r2SCAN meta-GGA run on KLiMnCl6 (P312), (11-20) surface, 9.3 Å film (remark: doubtful: the cell's symmetry or starting geometry may have kept it from a lower structure) finished: largest atomic spin magnetic moment = 3.012 Bohr magnetons
r2SCAN+rVV10 run on SnMnSr (P4/nmm, no. 129) finished: largest atomic spin magnetic moment = 4.343 Bohr magnetons
HSE06 hybrid DFT run on Li2MnTeO6 (C2), (100) surface, 9.5 Å film finished: largest atomic spin magnetic moment = 2.723 Bohr magnetons
HSE06 hybrid DFT run on MnAsSeS₃ (P1̄, no. 2) finished: largest atomic spin magnetic moment = 3.304 Bohr magnetons
DFT (PBEsol) run on CuSeO₄ (Pnma, no. 62), N atom occupying an O lattice site (N_{O}) (1-fold site), 1/32 substitution finished: largest atomic spin magnetic moment = 0.701 Bohr magnetons
HSE06 hybrid DFT run on CuCoO₃ (R3̄, no. 148), Rh atom occupying a Co lattice site (Rh_{Co}), 1/8 substitution finished: largest atomic spin magnetic moment = 1.011 Bohr magnetons
r2SCAN meta-GGA run on V₂Bi₄O₁₁ (P1̄, no. 2), Mo atom occupying a vanadium lattice site (Mo_{V}), 1/4 substitution (remark: doubtful: differences from other cells or methods may come from unequal k-meshes, smearings or other settings) finished: largest atomic spin magnetic moment = 0.384 Bohr magnetons
r2SCAN+SOC run on U₃LaAs₄ (Pm3̄m, no. 221) (remark: doubtful: the cells may be in different spin or electronic states, so their differences needn't come from the stated change) finished: largest atomic spin magnetic moment = 2.279 Bohr magnetons, maximum on-site orbital magnetic moment (absolute value) = 1.517 Bohr magnetons
HISS run on Ba2LaRuO6 (P-1), Y substituting for Ba, 1 in 6 (remark: not the ground state; doubtful: differences from other cells or methods may come from unequal k-meshes, smearings or other settings) finished: largest atomic spin magnetic moment = 1.999 Bohr magnetons
HSE06 hybrid DFT run on Al₃BN₂P₂ (P4̄m2, no. 115), neutral vacancy on the N sublattice (V_{N}), periodic cell with 64 atoms (remark: doubtful: the result may have an error that comes from the set-up or the analysis) finished: largest atomic spin magnetic moment = 0.065 Bohr magnetons
HISS run on Ir₂Mg₂Sr, thin film exposing the (100) face, approximately 11 Å thick, indexed in the ordered unit cell, with Co on the outermost Ir sites finished: largest atomic spin magnetic moment = 1.868 Bohr magnetons
DFT (PBEsol) run on TiZr₂GeO₈ (I4̄, no. 82), neutral Zr interstitial (Zrᵢ), periodic cell with 24 atoms (remark: doubtful: two programs disagree under PBEsol) finished: largest atomic spin magnetic moment = 0.598 Bohr magnetons
r2SCAN+D3(BJ) run on (101̄1)-oriented corundum-type V₂O₃ surface (R3̄c, no. 167), t_film = 6.0 Å finished: largest atomic spin magnetic moment = 1.842 Bohr magnetons
HSE06 hybrid DFT run on Zn₂CdCuO₄ (P3m1, no. 156) finished: largest atomic spin magnetic moment = 0.632 Bohr magnetons
r2SCAN+rVV10 run on TlMoOI₄ (P1, no. 1), neutral antisite I on the Tl sublattice (I_{Tl}), periodic cell with 28 atoms (remark: not the ground state; doubtful) finished: largest atomic spin magnetic moment = 0.646 Bohr magnetons
GAM run on Mn3Ga2Al (Cmmm), (100) surface, 7.6 Å film finished: largest atomic spin magnetic moment = 3.803 Bohr magnetons
TM run on SrGd2Al2O7 (I4/mmm) finished: largest atomic spin magnetic moment = 6.755 Bohr magnetons
HSEsol run on UAsS (I4/mmm, no. 139), neutral vacancy on the S sublattice (V_{S}), periodic cell with 30 atoms finished: largest atomic spin magnetic moment = 2.611 Bohr magnetons
HSE06 hybrid DFT run on alpha-PbO (P4/nmm, no. 129), Ir atom occupying a Pb lattice site (Ir_{Pb}), 1/16 substitution (remark: doubtful: differences from other cells or methods may come from unequal k-meshes, smearings or other settings) finished: largest atomic spin magnetic moment = 0.661 Bohr magnetons
DFT (PBEsol) run on (100)-oriented FeAsO₄ surface (Pmn2₁, no. 31), t_film = 5.8 Å (remark: not the ground state) finished: largest atomic spin magnetic moment = 3.899 Bohr magnetons
r2SCAN meta-GGA run on CrNaK₂H₆ (Fm3̄m, no. 225) finished: largest atomic spin magnetic moment = 3.024 Bohr magnetons
DFT (PBEsol) run on (100)-oriented VAgK₂Se₄ surface (Fddd, no. 70), t_film = 4.4 Å finished: largest atomic spin magnetic moment = 2.278 Bohr magnetons
r2SCAN meta-GGA run on spinel GeCu₂O₄ (I4₁/amd, no. 141), Zn atom occupying a Cu lattice site (Zn_{Cu}), 1/8 substitution (remark: not the ground state) finished: largest atomic spin magnetic moment = 0.698 Bohr magnetons
r2SCAN meta-GGA run on VCrRbCl₆, thin film exposing the (112̄0) face, approx. thickness 9 Å, Br instead of the outermost Cl finished: largest atomic spin magnetic moment = 3.221 Bohr magnetons